First-principles data

With LDA, we obtain for the (001) surface of rutile VO2 in P42/mnm (4.2 Å film) a net magnetic moment μ of 0.11 μB/atom. With MACE-MPA-0 (machine-learned potential), we obtain for a neutral vacancy on the Zr sublattice in cubic ordered Hf<sub>0.25</sub>Zr<sub>0.75</sub>P in Pm-3m (relative to the pure elements, supercell of 32 atoms) a defect formation enthalpy ΔH<sub>f</sub> of 2.35 eV.